First-principles data

Task: estimate the collision-limit rate theory on r²SCAN-D4//ωB97X-D3(BJ) result for the gas-phase protolysis InF3 + (CH3)2NNH2 → In(CH3N(CH3)NH)F2 + HF (remark: the same calculation in ωB97M-V missed its lab check on rates; no saddle was found, and the real rate may be far lower; the pair may be trapped as a complex).
Answer: log10 of an upper bound on the high-pressure-limit rate coefficient in cm³ molecule⁻¹ s⁻¹ at 100 °C -10.9, log10 of an upper bound on the high-pressure-limit rate coefficient in cm³ molecule⁻¹ s⁻¹ at 200 °C -10.8, log10 of an upper bound on the high-pressure-limit rate coefficient in cm³ molecule⁻¹ s⁻¹ at 300 °C -10.7 and log10 of an upper bound on the high-pressure-limit rate coefficient in cm³ molecule⁻¹ s⁻¹ at 400 °C -10.7